formula & symmetry & theory & total-energy difference E − E_I41md [meV per atom] \\
\hline
aluminum sulfide & C2/m & LDA & -55.57 \\